Calculated properties

r2SCAN on HSE06 geometries run on InGaZnO4 (indium gallium zinc oxide) (space group P2/m, No. 10), nitrogen–vacancy defect pair (N_O–Va_In), Ga and Zn ordered in rows, charge -1, spin 1/2, on the In site with 6 O at a mean 2.19 Å and the O site with 1 Ga and 3 In at a mean 2.15 Å, about C1 symmetry, nucleus: In with 6 O at 2.08 to 2.31 Å, 3.11 Å from the atom with the most spin (remark: this charge is never the stable one) finished: e²Qq/h of ¹¹⁵In = 170 MHz, Voronoi spin population of the atom = 0.003 electrons
PBEsol on rescaled r2SCAN geometries run on AlAs (aluminum arsenide) (space group F-43m, No. 216), decohesion between adjacent (111) planes, cut with steps, periodic cell with sides 8.03 and 8.03 Å and included angle 60° (remark: not checked against measurements; may depend on the slab's thickness) finished: relaxed cleavage energy (sum over both faces, most stable structure found in r2SCAN) = 1.839 J/m^2
rev-vdW-DF2 run on IrH(CO)4* → Ir(CO)4* + H* on Ir(111) precovered with 5.8 NH/nm², 1.03 nm² surface supercell (remark: this method missed its lab check on clean surfaces' barriers; the layer rearranges into a higher form than its reference, and a lower one may exist; an adsorbed state may be short-lived) finished: forward barrier Ea,fwd, referenced to the adsorbed reactant = 0.11 eV
LAK on r2SCAN geometries run on amorphous In-Ga-Zn oxide (In:Ga:Zn = 3:2:1), H atom (neighbours Zn at 1.71 Å (which has 3 O), In at 1.86 Å (4 O); nearest O at 2.67 and 2.78 Å) at interstitial H (charge -1; as H on metal; nearest metals Zn at 1.7 Å, In at 1.8 Å, In at 2.6 Å, In at 3.3 Å and Ga at 3.7 Å) (remark: such values missed their lab check, which had only other elements; a learned potential made the glass; usually not the lowest form at this charge) finished: ²H quadrupole coupling C_Q (eQV_zz/h) = 0.069 MHz, asymmetry ηQ of the quadrupole coupling tensor = 0.29
rev-vdW-DF2 run on SiHCH2CHCH2(ads) on the mixed Ni–Si termination of NiSi(010) (unit cell edges b < a < c) finished: minimum adsorbate–surface C–Si distance = 1.92 Å, minimum Si(ads)-Si(surf) bond distance = 2.35 Å, minimum adsorbate–surface Si–Ni distance = 2.37 Å, d_max(C-C) within the adsorbate = 1.54 Å, internal C-Si bond length of the adsorbate = 1.95 Å, internal Si-H bond length of the adsorbate = 1.50 Å
transition-state theory on rev-vdW-DF2//r2SCAN+rVV10 run on clean (110) surface of InAs, reaction Te(C2H5)2(g) → TeC2H5* + C2H5* (dissociative adsorption; TeC2H5 goes to the In atom and C2H5 to the As atom) at two bonded surface atoms (bare In and bare As), surface cell area 1.57 nm² (remark: r2SCAN+rVV10 missed its lab check on barriers) finished: log10 of the rate constant in s⁻¹ from the adsorbed state at 400 °C = 1.3, log10 of the rate constant in s⁻¹ from the adsorbed state at 550 °C = 3.6, log10 of the rate constant in s⁻¹ from the adsorbed state at 700 °C = 5.2
RPBE//rev-vdW-DF2 run on Al(dmap)I adsorbed on Al/Cu-terminated θ-CuAl2(101), dmap: 1-dimethylamino-2-propoxide (remark: the same calculation in rev-vdW-DF2 missed its lab check) finished: E_f relative to solid Al and gas-phase CH4, H2O, NH3, HI and H2 molecules = 3.00 eV
PBE0-D3(BJ) on a saddle from the learned potential OrbMol-v2 run on gas-phase reaction Rh(Me-amd)(CO)2 + F → Rh(CH3NC(CH2)NCH3)(CO)2 + HF, Me-amd: N,N'-dimethylacetamidinate (remark: not checked against measurements; DFT didn't confirm this saddle) finished: relative electronic energy of the doublet TS (separated reactants = 0) = -111.9 kJ mol⁻¹
HSE06 run on monoclinic (P21/c) HfO2 with Sc on 12.5% of the cation sites and W on 6.25% of the cation sites, stress-free, one quasi-random Hf26Sc4W2O64 cell (remark: not checked against measurements) finished: minimum pseudocubic lattice parameter = 5.109 Å, pseudocubic lattice parameter bpc, with apc ≤ bpc ≤ cpc = 5.155 Å, largest pseudocubic lattice parameter = 5.289 Å
r2SCAN run on TiSi2 (space group Fddd), C54 structure, axes b < a < c, in uniaxial strain normal to (010), lateral lattice held finished: true stress at 1.2% tensile strain = 3.90 GPa, true stress at 3% tensile strain = 9.10 GPa, true stress at 6% tensile strain = 16.2 GPa, true stress at 9% tensile strain = 21.6 GPa, true stress at 12% tensile strain = 25.7 GPa, true stress at 15% tensile strain = 28.3 GPa
ωB97X-D3(BJ) run on post-reactive complex for Al(CH3)3 + Si2Cl6 → Al(SiCl3)(CH3)2 + SiCl3CH3 (silylation, gas phase), spin-zero state finished: Si–C separation for the bond created by the reaction = 1.83 Å, Si–C Mayer BO (bond made in the reaction) = 1.20
vdW-DF2 run on clean (0001) surface of rhenium with adsorbed N,N-dimethyltrimethylsilylamine, molecular adsorption, coverage 0.95 nm⁻² (remark: the same calculation in r2SCAN+rVV10 missed its lab check) finished: E_ads (negative for stable adsorption) = -0.69 eV
r2SCAN+rVV10 run on GeSe2 (amorphous), one HCl molecule, closest guest–host pair H···Se at 2.20 Å, in one cell's bottleneck centred 1.69 Å from the nearest atom of the glass without the guest (remark: not checked against measurements; a learned potential made the glass; the gas only turns or shifts at the saddle; the barrier is only a lower bound for its path; a lower path may be missing; counted from a lower form of the glass; the top is approximate, as no saddle converged) finished: overall diffusion barrier along the optimal minimum-energy path (MEP) through the glass, referenced to the lowest-energy site = 1.18 eV
r2SCAN ΔSCF on r2SCAN+rVV10 geometries run on Mo(110)-(2×1) with 0.5 ML of O in threefold hollow sites, C atom (bonded to 3 H and C; one of 4 alike) of intact adsorbed Si(OEt)4, adsorbed at an areal density of 0.89/nm² (remark: its lab check passed, but had no case like this; at best metastable, as a reacted form is lower; the hole is probably overscreened in this small cell) finished: EB(C 1s) (EF = 0, calibrated to one experimental line) = 285.18 eV
HISS run on monoclinic HfO2 (space group P21/c, No. 14), niobium–silicon defect pair (Nb_Hf–Si_Hf), spin magnetic moments of 0 and 1 μB in charge states +1 and 0, respectively (remark: the host also self-traps holes; such values missed their lab check) finished: emission linewidth at 0 K for hole capture by the 0 charge state = 0.59 eV
HSE06 run on amorphous HfO2 on an amorphous InGaZnO4 substrate, Zn atom (bonded to 4 O at 1.90 to 2.05 Å; 3.6 Å from the defect's centre; 1.2 Å into the amorphous HfO2 from the interface) at an O vacancy (charge 0; 2.4 Å into the amorphous InGaZnO4 from the interface) in a stack (remark: one small model of the interface; includes a wider rearrangement of the stack; atoms move off their sites) finished: IAO partial charge on Zn in the ground state = 1.52 e
LC-ωPBE-D3(BJ)/SMD//B3LYP-D4 run on reaction in which H2SO5 oxidizes the Si-Si bond of the silicon model cluster SiH(OH)2-SiH3 in water, 3 extra explicit H2O, preassociated etchant at 1 mol/L, concerted oxidation (remark: this method missed its lab check) finished: ΔG of the reactant complex vs. separated reactants (25 °C) = 16.4 kJ mol⁻¹, ΔG‡ relative to separated reactants for 2 Si-O bonds forming, Si-Si bond breaking, O-O bond breaking and 3 H transfers, 25 °C = 82.0 kJ mol⁻¹, ΔG of the product complex vs. separated reactants (25 °C) = -536.3 kJ mol⁻¹
rev-vdW-DF2//r2SCAN+rVV10 run on Pd(111) with 3.8 Cl/nm² on the terrace, etch step *PdCl + *Cl → PdCl2(g) (the Pd is an adatom, and takes Cl from the terrace), surface unit cell of 1.05 nm² (remark: not checked against measurements; its electronic state is in doubt; the saddle may be that of another motion) finished: activation barrier = 0.04 eV, barrier for the reverse step, starting from the adsorbed products = 0.44 eV
RPBE//rev-vdW-DF2 run on reaction SiH4* + Cl* → SiH3* + HCl* on Si-terminated PtSi(011) (axes b < a < c) precovered with 6.3 Cl per nm², 1.58 nm² surface supercell (remark: the layer rearranges into a higher form than its reference, and a lower one may exist; only an estimate, as no saddle converged) finished: Ea relative to separately adsorbed reactants = 1.34 eV
RPBE//rev-vdW-DF2 run on O3* → O2* + O* on Ru(10-15) precovered with 0.6 cymene nm⁻², 1.69 nm² cell, cymene: p-cymene (remark: an adsorbed state may be short-lived; it may split as it lands; the search may have missed a lower arrangement of the layer; no saddle, as the path falls straight to the products; a reactant or product has no intact minimum) finished: maximum energy along the proposed path relative to the separately adsorbed products = 3.87 eV
r2SCAN run on amorphous In-Ga-Zn oxide (In:Ga:Zn = 2:1:2), In atom (with a share of the trapped electrons; neighbours O at 2.11, 2.17, 2.22 and 2.31 Å; nearest metal In at 2.84 Å; 2.1 Å from the defect) at an O vacancy with one H 2.9 Å away (charge -1; as H on metal; the missing O was bonded to 2 Ga and 1 Zn; the metals nearest to the vacant site are In at 2.1 Å, In at 2.1 Å, Zn at 2.2 Å, Zn at 3.3 Å and Ga at 3.4 Å) (remark: not checked against measurements; a learned potential made the glass; it may ionize in a larger cell; metals trap two of the electrons, and in HSE06 such forms are almost never as stable as charge +1; includes a lasting rearrangement of the glass; without the cell's charged background, about 0.2 eV higher per unit of positive charge; with the core hole its sign may differ) finished: initial-state In 1s core-level shift (CLS) from the mean In binding energy in the defect-free film = 0.41 eV, defect-induced initial-state shift in the In 1s binding energy of the same atom = 0.30 eV
r2SCAN run on amorphous Ga-Zn oxide (Ga:Zn = 1:1), O atom (bonded to 1 Ga and 2 Zn; 3.13 Å from the defect) at an O vacancy (charge 0; the missing O was bonded to 2 Ga and 1 Zn; nearest metals Ga at 1.6 Å, Zn at 1.7 Å, Ga at 2.8 Å, Zn at 3.0 Å and Ga at 3.2 Å) (remark: such values missed their lab check; a learned potential made the glass) finished: nuclear quadrupole coupling constant C_Q of ¹⁷O = 5.73 MHz, asymmetry ηQ of the quadrupole coupling tensor = 0.40
DD-r2SCAN run on GaAs (gallium arsenide), tantalum at the gallium position, spin magnetic moments of 1 and 2 μB in charge states +1 and 0, respectively finished: mass-weighted displacement ΔQ between charge states +1 and 0 = 1.27 amu^½ Å, ΔR_max between charge states +1 and 0 = 0.04 Å
HSE06 run on rutile GeO2, platinum at the germanium position, spin magnetic moments of 1 and 0 μB in charge states +1 and 0, respectively (remark: such energies were too low in their lab check) finished: photon energy of vertical emission on electron capture at charge +1, if radiative = 2.56 eV, optical ionization energy (vertical) for hole detrapping from charge +1 = 1.21 eV